{"compound": "LaScGa₂", "space_group": "Fm3̄m", "method": "r2SCAN", "plasma frequency [eV]": 4.20, "rms Fermi velocity [×10⁵ m/s]": 5.82, "resistivity times mean free path [×10⁻¹⁶ Ω m²]": 18.0}